- the reaction Ru(Me-amd)2(CO)2* → Ru(Me-amd)2(CO)* + CO* on Ru(10-15) precovered with 11.8 H per nm², 1.69 nm² cell, Me-amd: N,N'-dimethylacetamidinate: RPBE//rev-vdW-DF2 (remark: any barrier to entering the layer is left out; DFT didn't follow the whole path) apparent activation energy relative to the gas-phase reactant 0.48 eV
- Ga7AlAs8 (space group F-43m), interstitial Cr, an ordered alloy: DD-RSH-CAM (remark: a lower state may be missing; a further charge may be stable; this method missed its lab check) lower end of the stable charge-state range 0.00 e
- reaction CoCp2* → Co(Cp)* + (Cp)* on Co/Si-terminated CoSi(100) precovered with 1.9 (Cp) per nm², 1.56 nm² cell: harmonic transition-state theory on rev-vdW-DF2 (remark: this method missed its lab check on clean surfaces' barriers; a lower path may have been missed; DFT didn't follow the whole path; may be too fast, as any rise to the separated fragments isn't counted) log10 of the forward rate constant in s⁻¹ at 200 °C -5.8, log10 of the forward rate constant in s⁻¹ at 300 °C -2.6, log10 of the forward rate constant in s⁻¹ at 400 °C -0.4, decadic logarithm of the reactive sticking coefficient at 300 °C in the absence of blocking by the layer -9.3
- beta-Ga2O3 (space group C2/m), Be on Ga's site next to Fe on Ga's site, charge +1, at a 4-fold site of Ga and a 6-fold site of Ga, C1 symmetry, local vibrational mode: the highest of 2: PBEsol at r2SCAN's lattice (remark: its lab check passed, but had no case like this) harmonic vibrational frequency 906 1/cm
- Zn4SeS3 (space group P-43m), C on Se's site, an ordered alloy: G0W0@r2SCAN + r2SCAN relaxation energies (remark: a charge may not be stable; an unsure finite-size correction; the host's gap may be too narrow; not converged with the cell's size; not checked against measurements) trap level E$_t$ − E$_v$ (4+/3+) 0.35 eV
- clean NiSi(010) (Pnma setting, b the shortest axis), surface Ni atom (bonded to 5 Si, and to C and Ni of the adsorbate; 0.3 Å above the adsorbate-free surface's top heavy atom) beside intact adsorbed Ni(CO)4, coverage 0.89 per nm²: PBEsol ΔSCF on r2SCAN+rVV10 geometries (remark: its lab check passed, but had no case like this; the thin slab distorts; the surface is metastable, as it has a lower form; partly dissociated, with a bond stretched by over 18%; its calibration, in a metal, may not carry over; at best metastable, as a reacted form is lower) binding energy of the Ni 2p3/2 photoemission line (zero at the Fermi level, calibrated using one measured line) 853.37 eV
- α-cristobalite SiO$_2$(101) slab bearing 4.9 single silanols (≡Si-OH) per square nanometer of surface, band of the rock of CH3 bonded to N (mixed with the antisymmetric N-C stretch of CH3 bonded to N; torsion of OH bonded to Si; the 2nd highest in wavenumber of 3 such; 8 modes per cell) at the reacting site after the step Zr-O-H* + Hf(NMe2)4 → Zr-O-Hf(NMe2)3* + HNMe2 (earlier: ZrCl4 binds at O-H and loses Cl as HCl, then H2O replaces the grafted group's Cl with OH, releasing HCl (three times)), 1.6 nm² cell: r2SCAN+rVV10 (remark: such values missed their lab check in r2SCAN+rVV10; the product may have lower forms) intensity-weighted band center in the harmonic approximation 1130 1/cm, harmonic band position after H → D exchange 864 1/cm
- a shorted capacitor of polar (Pca21) Hf0.5Zr0.5O2 (001) between O-ended IrO2(100) electrodes, 8 cation planes thick, ordered alloy, rutile IrO2 strained to fit the film, abrupt single-domain model, polarization counted from cubic fluorite, with 1 O added for each outermost cation at its top interface, polarized away from the top interface, planes counted from the interface that the polarization points away from: r2SCAN+rVV10 (remark: not checked against measurements; the film became distorted at an interface) PDOS of cation plane 1 at the Fermi level 0.030 per eV per cation, PDOS of cation plane 2 at the Fermi level 0.0024 per eV per cation, PDOS of cation plane 3 at the Fermi level 0.00026 per eV per cation, PDOS of cation plane 4 at the Fermi level 2.1e-05 per eV per cation, PDOS of cation plane 5 at the Fermi level 1.5e-05 per eV per cation, PDOS of cation plane 6 at the Fermi level 0.00015 per eV per cation
- H abstraction from adsorbed BH$_2$OC(CF$_3$)(CHC(CF$_3$)(O)), giving BHOC(CF$_3$)(CHC(CF$_3$)(O))* + H*, on Cu(111): r2SCAN+rVV10//rev-vdW-DF2 (remark: the same calculation in rev-vdW-DF2 missed its lab check; a lower, chelated state may have been missed) activation energy (E$_a$) relative to the adsorbed reactant state 0.13 eV
- β-Si3N4(0001) with 6.0 NH2 and 6.0 NH per nm², band of the symmetric B-H stretch of BH2 bonded to B and N (2 modes per cell) at the reacting site after the step N-H* + B2H6 → N-B2H5* + H2, 1.5 nm² cell: rev-vdW-DF2 (remark: such values missed their lab check in r2SCAN+rVV10; the product may have lower forms) intensity-weighted band center in the harmonic approximation 2458 1/cm
- monoclinic HfO2 (space group P21/c), Si on Hf's site next to Si on Hf's site, in its lowest form at each charge: DD-r2SCAN (remark: not checked against measurements) relaxation volume (charge state +1, electron reservoir at the VBM) -2.0 Å3, relaxation volume for q = +1, E$_F$ at the CBM -0.8 Å3
- alpha-Al2O3 (space group R-3c), N on O's site next to Y on Al's site, in its lowest form at each charge: HSE06 (remark: not checked against measurements) change in charged-state formation energy at E$_F$ = VBM, q = +1, hydrostatic ΔV/V = -1.5% 377 meV, change in charged-state formation energy at E$_F$ = VBM, q = +1, hydrostatic ΔV/V = +1.5% -374 meV, strain-induced shift in formation energy under -2% in-plane biaxial strain on (001), q = +1, E$_F$ = E$_{VBM}$ 863 meV, strain-induced shift in formation energy under +2% in-plane biaxial strain on (001), q = +1, E$_F$ = E$_{VBM}$ -650 meV, ΔE$_{form}$ (-1% strain, uniaxial stress ∥ [100], q = +1, E$_F$ at VBM, most stable orientation) 110 meV, ΔE$_{form}$ (+1% strain, uniaxial stress ∥ [100], q = +1, E$_F$ at VBM, most stable orientation) -182 meV
- In-Ga-Zn oxide (amorphous, 2:3:1 metal atomic ratio), H atom (neighbours Ga at 1.67 Å (which has 3 O), Zn at 1.69 Å (3 O); nearest O at 2.55 and 2.55 Å) at interstitial H (charge -1; as H on metal; nearest metals Ga at 1.7 Å, Zn at 1.7 Å, Ga at 2.5 Å, In at 3.5 Å and In at 3.6 Å): HSE06 on r2SCAN geometries (remark: such values missed their lab check, which had only other elements; a learned potential made the glass; usually not the lowest form at this charge; includes a lasting rearrangement of the glass) ²H QCC (C_Q) 0.083 MHz, electric field gradient asymmetry parameter 0.27
- tetragonal HfSiO$_4$ (space group I4$_1$/amd), substitutional germanium impurity at the hafnium site, charge +1, spin 1/2, about C1 symmetry, nucleus: Si with 4 O at 1.57 to 1.67 Å, 1.67 Å from the atom with the most spin: r2SCAN on HSE06 geometries integrated spin magnetization in the atom's Voronoi volume -0.015 electrons
- interstitial O near the interface of Hf$_{0.5}$Zr$_{0.5}$O$_2$/SiO$_2$ on Si(001), 0.1 Å into the amorphous Hf0.5Zr0.5O2 from interface 2, the first interface of SiO2 with Hf0.5Zr0.5O2, bonded to 1 Si + 2 Zr at charge 0, bonded to 1 Si + 2 Zr at charge -2, Fermi level at the VBM of Si, against O2 molecules: HSE06 (remark: one site in one model; the defect moves or rebonds away from this site; its depth differs with its charge; not checked against measurements) E$_f$ (q = -2) -1.94 eV
- a-Si:H (10% H, H$_{12}$Si$_{108}$ cell), reaction Si-H + HBr → Si-Br + H2 of one molecule with one Si-H bond, at one 1.49 Å bond picked for a low transition state, with the attacked Si bonded to H at 1.49, Si at 2.32, Si at 2.32 and Si at 2.35 Å, and the leaving H to 1 Si: r2SCAN on r2SCAN+rVV10 geometries (remark: not checked against measurements; a learned potential made the glass; some cells of the glass have a lower form) pre-reaction complex (PRC) formation energy from the free gas molecule and the empty glass host 0.22 eV